FrSbO3 (P-1)
functional: optB86b-vdW
computed largest energy gap near the Fermi level: 2.389 eV
computed gap between the highest occupied and lowest unoccupied levels: 2.389 eV